Simulation summary

When monoclinic caesium hydrogen sulfate is calculated with DFT (LDA), the computed min. direct gap is 5.388 eV.